DFT results

Formula  Symmetry  Functional  Result
In3Co2Mn  P4/mmm  r²SCAN  N(E) within ~0.2 eV of E_F 0.691 states/eV per atom; degree of spin polarisation around E_F -53.24 %; max. atomic spin moment m_s 3.930 μ_B
cadmium diphosphide (CdP2)  R3m  optPBE-vdW  N(E) within ~0.2 eV of E_F 0.130 states/eV per atom